Computed values

formula & symmetry & system & method & result & experimental value \\
\hline
CaSn$_{2}$Te$_{3}$ & Immm & - & r2SCANh & ΔE$_{f}$ -0.8 eV/atom & - \\
ordered ZnIn$_{0.5}$Al$_{1.5}$Se$_{4}$ & P1 & - & r2SCAN+rVV10 & net magnetic moment μ 0.0 μ_B/atom & - \\
CuPt-ordered Ga$_{0.5}$Al$_{0.5}$As & - & - & r2SCANh & volume 23 Å^3/atom & - \\
Tl$_{2}$WO$_{4}$ (thallium(I) tungstate) & P$\bar{3}$m1 & - & r2SCAN & ΔE$_{f}$ -1.8 eV/atom & Tl2WO4 (phase not stated): formation enthalpy -1159 kJ/mol (298 K) \\
Bi2MgO4 & P42/mbc & - & HSE06 & net magnetic moment μ 0.0 μ_B/atom & - \\
RhPt2 & Cmcm & (131) surface & r2SCAN+rVV10 & workfunction 5.5 eV & - \\
BiZrO4 & P-1 & - & the study of doping limits (r2SCAN, against HSE06's band edges) & n-type doping limit below the conduction band minimum 1.02 eV; p-type Fermi-level pinning energy above the valence-band maximum 1.04 eV & - \\
Hf2ZrSi2 & P4/mbm & (301) surface & r2SCAN & surface formation energy 2.2 J m⁻² & - \\